{"formula": "CrV3Zr4As4", "sg": "Pmmm, orthorhombic", "xc": "DFT-r2SCAN", "E_f [eV per atom]": -0.93}